the aqueous cleavage of the Ge-O bond of Ge(OH)3-OGe(OH)3 (a cluster model of GeO2) by HF2⁻, 6 further explicit waters, etchant at 1 mol/L, associative path by ωB97M-V/C-PCM//B3LYP-D4 (remark: this method missed its lab check) -> free energy of the pre-reaction complex with respect to the isolated reactants at 25 °C 17.8 kJ mol⁻¹, Gibbs free energy of the first transition state (Ge-F bond formation) relative to the separated reactants at 25 °C 14.3 kJ mol⁻¹, G(first intermediate, adduct) − G(separated reactants) at 25 °C -2.0 kJ mol⁻¹, ΔG of TS2 vs. separated reactants (H transfer, 25 °C) 9.2 kJ mol⁻¹, ΔG(separated reactants → adduct Int2) at 25 °C 5.1 kJ mol⁻¹, free energy of the product complex with respect to the isolated reactants at 25 °C -27.7 kJ mol⁻¹
the aqueous cleavage of the Si-N bond of Si(NHSiH3)2(NH2)-NHSiH3 (a cluster model of silicon nitride) by HF with HCl, 3 further explicit waters, etchant at 1 mol/L, its parts already together, associative path by ωB97M-V/SMD//B3LYP-D4 (remark: this method missed its lab check) -> free energy of the pre-reaction complex with respect to the isolated reactants at 25 °C -34.2 kJ mol⁻¹, free energy of TS1 (Si–F formation with H transfer) relative to the isolated reactants at 25 °C -15.8 kJ mol⁻¹, G(first intermediate, adduct) − G(separated reactants) at 25 °C -52.8 kJ mol⁻¹, ΔG of TS2 vs. separated reactants (H transfer, 25 °C) -47.9 kJ mol⁻¹, ΔG(separated reactants → adduct Int2) at 25 °C -85.3 kJ mol⁻¹, Gibbs energy of the third reaction intermediate (adduct) minus the summed Gibbs energies of the individual reactants at 25 °C -82.2 kJ mol⁻¹
aqueous-phase scission of the aluminum–nitrogen bond in Al(NH$_{2}$)$_{2}$(NH$_{3}$)-NHAl(NH$_{2}$)$_{2}$(NH$_{3}$) (a molecular model for AlN) by H$_{3}$PO$_{4}$, 3 further explicit waters, etchant at 1 mol/L, a path on which the metal first binds the new group by LC-ωPBE-D3(BJ)/SMD//B3LYP-D4 (remark: this method missed its lab check; includes the metal's uptake of water; the metal may hold too few waters; forms with a further bridge, which can be much lower, were left out) -> free energy of the pre-reaction complex with respect to the isolated reactants at 25 °C -356.4 kJ mol⁻¹, Gibbs free energy of the first transition state (Al-O bond formation) relative to the separated reactants at 25 °C -338.0 kJ mol⁻¹, G$_{rel}$ of the intermediate after coordination of a new non-water ligand to the metal and before bond cleavage (25 °C, reference: separated reactants) -402.1 kJ mol⁻¹, relative free energy of TS2 at 25 °C (Al-N cleavage, separated reactants taken as zero) -340.2 kJ mol⁻¹, free energy of the product complex with respect to the isolated reactants at 25 °C -442.6 kJ mol⁻¹
aqueous reaction Si(NH$_{2}$)(OH)$_{2}$-N(SiH$_{3}$)$_{2}$ + HF + H$_{3}$O⁺ (Si–N cleavage, silicon nitride cluster model), 3 further explicit waters, etchant at 1 mol/L, its parts already together, associative path by ωB97M-V/SMD//B3LYP-D4 (remark: this method missed its lab check) -> free energy of the pre-reaction complex with respect to the isolated reactants at 25 °C -19.1 kJ mol⁻¹
water-induced splitting of the Si–N linkage of SiF$_{3}$-NHSiH$_{3}$ (a molecular model of silicon nitride) in aqueous media, 2 further explicit waters, in pure water, associative path by PBE0-D3(BJ)/SMD//B3LYP-D4 (remark: this method missed its lab check) -> free energy of the pre-reaction complex with respect to the isolated reactants at 25 °C 18.2 kJ mol⁻¹, Gibbs free energy of the first transition state (Si-O bond formation) relative to the separated reactants at 25 °C 24.7 kJ mol⁻¹, G(first intermediate, adduct) − G(separated reactants) at 25 °C 7.8 kJ mol⁻¹, Gibbs free energy of TS2 (Si–O bond formation) relative to the separated reactants at 25 °C 48.9 kJ mol⁻¹, ΔG(separated reactants → adduct Int2) at 25 °C 47.4 kJ mol⁻¹, G$_{rel}$ of the 3rd TS (Si–O bond scission with H transfer, T = 25 °C, zero at isolated reactants) 47.7 kJ mol⁻¹
the aqueous cleavage of the Ge-O bond of Ge(OGeH3)(OH)2-OGeH3 (a cluster model of GeO2) by HF with H3O⁺, 3 further explicit waters, etchant at 1 mol/L, its parts already together, associative path by PBE0-D3(BJ)/SMD//B3LYP-D4 (remark: this method missed its lab check) -> free energy of the pre-reaction complex with respect to the isolated reactants at 25 °C 11.5 kJ mol⁻¹, free energy of TS1 (Ge–F formation with H transfer) relative to the isolated reactants at 25 °C 33.7 kJ mol⁻¹, G(first intermediate, adduct) − G(separated reactants) at 25 °C 8.4 kJ mol⁻¹, ΔG(separated reactants → adduct Int2) at 25 °C 6.5 kJ mol⁻¹, relative free energy of TS2 at 25 °C (Ge-O cleavage, separated reactants taken as zero) 15.0 kJ mol⁻¹, free energy of the product complex with respect to the isolated reactants at 25 °C 5.0 kJ mol⁻¹
aqueous oxidation of the Si-Ge bond of Si(OH)-Ge at a corner of a ten-atom cage cut from silicon and capped with H, as on a (111) face, with Si elsewhere (a cluster model of SiGe) by HO2⁻, 3 further explicit waters, etchant at 1 mol/L, multistep oxidation by ωB97M-V/C-PCM//B3LYP-D4 (remark: this method missed its lab check) -> free energy of the pre-reaction complex with respect to the isolated reactants at 25 °C -23.0 kJ mol⁻¹, Gibbs free energy of the first transition state (Si-O bond formation) relative to the separated reactants at 25 °C 18.0 kJ mol⁻¹, ΔG(INT) vs. separated reactants (adduct, 25 °C) -20.7 kJ mol⁻¹, G(TS2) − G(separated reactants) at 25 °C (TS2: Ge–O formation, Si–Ge and O–O cleavage) 6.0 kJ mol⁻¹, free energy of the product complex with respect to the isolated reactants at 25 °C -436.5 kJ mol⁻¹
Si-O bond breaking by HF in the water-solvated Si(CH$_{3}$)F$_{2}$-OSiH$_{3}$ cluster model of a low-permittivity organosilicate, 3 further explicit waters, etchant at 1 mol/L, associative path by ωB97M-V/C-PCM//B3LYP-D4 (remark: this method missed its lab check) -> free energy of the pre-reaction complex with respect to the isolated reactants at 25 °C 38.4 kJ mol⁻¹, first transition-state Gibbs energy referenced to infinitely separated reactants (silicon–fluorine bond formation and 2 hydrogen transfers, 25 °C) 60.1 kJ mol⁻¹, G(first intermediate, adduct) − G(separated reactants) at 25 °C 55.4 kJ mol⁻¹, ΔG of TS2 vs. separated reactants (H transfer, 25 °C) 62.0 kJ mol⁻¹, ΔG(separated reactants → adduct Int2) at 25 °C 51.9 kJ mol⁻¹, Gibbs free energy of TS3 (Si-O bond cleavage) relative to the separated reactants at 25 °C 50.9 kJ mol⁻¹
aqueous-phase scission of the titanium–oxygen bond in Ti(OH)$_{3}$-OTi(OH)$_{3}$ (a molecular model for TiO$_{2}$) by H$_{3}$PO$_{4}$, 2 further explicit waters, etchant at 1 mol/L, a path on which the metal first binds the new group by PBE0-D3(BJ)/SMD//B3LYP-D4 (remark: this method missed its lab check; includes the metal's uptake of water; the metal may hold too few waters; forms with a further bridge, which can be much lower, were left out) -> free energy of the pre-reaction complex with respect to the isolated reactants at 25 °C -18.4 kJ mol⁻¹, Gibbs free energy of the first transition state (Ti-O bond formation) relative to the separated reactants at 25 °C -13.3 kJ mol⁻¹, G$_{rel}$ of the intermediate after coordination of a new non-water ligand to the metal and before bond cleavage (25 °C, reference: separated reactants) -37.8 kJ mol⁻¹, relative free energy of TS2 at 25 °C (Ti-O cleavage, separated reactants taken as zero) 18.1 kJ mol⁻¹, free energy of the product complex with respect to the isolated reactants at 25 °C -8.2 kJ mol⁻¹
Si-O bond breaking by acid hydrolysis (H$_{3}$O⁺, aqueous) in the Si(CH$_{3}$)$_{2}$(OH)-OH cluster model of a low-dielectric-constant organosilicate, 3 further explicit waters, etchant at 1 mol/L, associative path by ωB97M-V/SMD//B3LYP-D4 (remark: this method missed its lab check; probably too high, as the hydronium must stay beside the bond) -> free energy of the pre-reaction complex with respect to the isolated reactants at 25 °C 30.3 kJ mol⁻¹, ΔG(INT) vs. separated reactants (adduct, 25 °C) 73.8 kJ mol⁻¹, free energy of the product complex with respect to the isolated reactants at 25 °C 29.5 kJ mol⁻¹
Si–N bond cleavage in the silicon nitride cluster model Si(NH$_{2}$)(OH)$_{2}$-NHSiH$_{3}$ by two HF molecules in aqueous solution, 3 further explicit waters, etchant at 1 mol/L, its parts already together, associative path by ωB97M-V/SMD//B3LYP-D4 (remark: this method missed its lab check) -> free energy of the pre-reaction complex with respect to the isolated reactants at 25 °C -10.8 kJ mol⁻¹, free energy of TS1 (Si–F formation with H transfer) relative to the isolated reactants at 25 °C 4.9 kJ mol⁻¹, G(first intermediate, adduct) − G(separated reactants) at 25 °C -44.3 kJ mol⁻¹, free energy at 25 °C of the second activated complex (2 hydrogen transfers) relative to the sum of the individual reactant free energies -14.6 kJ mol⁻¹, ΔG(separated reactants → adduct Int2) at 25 °C -55.5 kJ mol⁻¹, free energy of the product complex with respect to the isolated reactants at 25 °C -96.0 kJ mol⁻¹
aqueous cleavage of the Si-C bond of SiF3-C≡CH (a cluster model of a low-k film, as made or after a plasma) by water, 3 further explicit waters, in pure water, associative path by PBE0-D3(BJ)/SMD//B3LYP-D4 (remark: this method missed its lab check) -> free energy of the pre-reaction complex with respect to the isolated reactants at 25 °C 20.5 kJ mol⁻¹, G(first intermediate, adduct) − G(separated reactants) at 25 °C 3.0 kJ mol⁻¹, ΔG(separated reactants → adduct Int2) at 25 °C -3.1 kJ mol⁻¹, Gibbs energy of the third transition state relative to the separated reactants (Si-C breaks and 2 H transfers, 25 °C) 70.2 kJ/mol, free energy of the product complex with respect to the isolated reactants at 25 °C -42.8 kJ mol⁻¹